{"formula": "Th2O(PO4)2", "sg": "Cmce", "xc": "a photodiode's simulation (drift-diffusion, with HSE06's gap and AMSET on r2SCAN's bands)", "efficiency-bandwidth product [GHz]": 0.00, "quantum efficiency at a wavelength of 248 nm [%]": 0.00}
{"formula": "ordered Hg0.5Cd0.5S", "sg": "P3m1", "xc": "a photodiode's simulation (drift-diffusion, with HSE06's gap and AMSET on r2SCAN's bands)", "efficiency-bandwidth product [GHz]": 37.62, "J_sat [A/cm²]": 2730.9, "quantum efficiency at a wavelength of 580 nm [%]": 99}
{"formula": "AgAlTe2", "sg": "I-42d", "xc": "a photodiode's simulation (drift-diffusion, with HSE06's gap and AMSET on r2SCAN's bands)", "efficiency-bandwidth product [GHz]": 0.00, "quantum efficiency at a wavelength of 780 nm [%]": 0.00}
{"formula": "wurtsalt ZnZrN2", "xc": "a photodiode's simulation (drift-diffusion, with HSE06's gap and AMSET on r2SCAN's bands)", "efficiency-bandwidth product [GHz]": 0.00, "quantum efficiency at a wavelength of 430 nm [%]": 0.00}
{"formula": "palmierite-type Ba3V2O8", "xc": "a photodiode's simulation (drift-diffusion, with HSE06's gap and AMSET on r2SCAN's bands)", "efficiency-bandwidth product [GHz]": 0.00, "quantum efficiency at a wavelength of 248 nm [%]": 0.00}
{"formula": "calcium aluminum oxide (CaAl2O4)", "sg": "Fd-3m", "xc": "a photodiode's simulation (drift-diffusion, with HSE06's gap and AMSET on r2SCAN's bands)", "efficiency-bandwidth product [GHz]": 0.00, "quantum efficiency at a wavelength of 355 nm [%]": 0.00}
{"formula": "actinium aluminum oxide (AcAlO3)", "sg": "Pm-3m", "xc": "a photodiode's simulation (drift-diffusion, with HSE06's gap and AMSET on r2SCAN's bands)", "efficiency-bandwidth product [GHz]": 0.00, "quantum efficiency at a wavelength of 266 nm [%]": 0.00}
{"formula": "MgGeAs2", "sg": "I-42d", "xc": "a photodiode's simulation (drift-diffusion, with HSE06's gap and carriers and r2SCAN's spectrum)", "efficiency-bandwidth product [GHz]": 0.00, "quantum efficiency at a wavelength of 940 nm [%]": 0.00}
{"formula": "Sr2ThO4", "sg": "Pbam", "xc": "a photodiode's simulation (drift-diffusion, with HSE06's gap and AMSET on r2SCAN's bands)", "efficiency-bandwidth product [GHz]": 0.00, "quantum efficiency at a wavelength of 266 nm [%]": 0.00}
{"formula": "Ba3B2N4", "sg": "P212121", "xc": "a photodiode's simulation (drift-diffusion, with HSE06's gap and AMSET on r2SCAN's bands)", "efficiency-bandwidth product [GHz]": 0.00, "quantum efficiency at a wavelength of 355 nm [%]": 0.00}
{"formula": "ordered Mg0.25Zn0.75Te", "sg": "I-42m", "xc": "a photodiode's simulation (drift-diffusion, with HSE06's gap and AMSET on r2SCAN's bands)", "efficiency-bandwidth product [GHz]": 0.00, "quantum efficiency at a wavelength of 630 nm [%]": 0.00}
{"formula": "ordered Mg0.8Zn0.2O", "sg": "C2/m", "xc": "a photodiode's simulation (drift-diffusion, with HSE06's gap and AMSET on r2SCAN's bands)", "efficiency-bandwidth product [GHz]": 0.00, "quantum efficiency at a wavelength of 470 nm [%]": 0.00}